DFT results

ordered TaAs₀.₅P₀.₅ [Pmm2], m/n superlattice, m = 2, n = 2 by r²SCAN => mean interatomic distance between arsenic and its 6 nearest neighbouring atoms 2.602 Å